1. In-Ga-Zn oxide (amorphous, 3:2:1 metal atomic ratio), In atom (with a share of the trapped electrons; neighbours O at 2.22, 2.23, 2.27, 2.43 and 2.58 Å; nearest metal Ga at 2.88 Å; 1.66 Å from the defect) at an O vacancy (charge 0; the missing O was bonded to 1 In and 2 Ga; nearest metals In at 1.7 Å, Ga at 1.8 Å, Ga at 2.6 Å, Ga at 3.1 Å and In at 3.8 Å): r2SCAN ΔSCF (remark: not checked against measurements; a learned potential made the glass) core-level In 3d binding-energy shift (relative to its element's mean in the defect-free film) 0.23 eV
2. the reaction Mo(CO)6* → Mo(CO)5* + CO* on Si-terminated Mo5Si3(110): optB88-vdW//rev-vdW-DF2 (remark: this method puts whole depositions too far uphill; a ligand is bound by another atom than usual) reaction energy (each species adsorbed separately) -2.14 eV